Computed values

crystal	space group	case	theory	surface formation energy [J/m²]
Pb5Se4Te(100)	#139	8.7 Å film	r2SCAN	0.3
VRbCl6(010)	#12	13.8 Å film	PBEsol	0.0